Simulation summary

| compound | system | theory | remark | C–P bond length at the defect (64-site supercell, single k-point) [Å] |
|---|---|---|---|---|
| ZB InP | C–P complex (C$_{P}$–P$_{In}$), charge state +1, C_3v symmetry | HSE06 at r2SCAN's lattice | further local modes may be missing | 1.799 |